{"compound": "ScIrAu2", "space_group": "P4/mmm", "method": "DFT-r2SCAN", "DOS at EF with SOC [per eV per atom]": 0.16}